{"formula": "Al2PtZr3N", "sg": "Fd-3m", "xc": "PBEsol", "bulk modulus [GPa]": 179}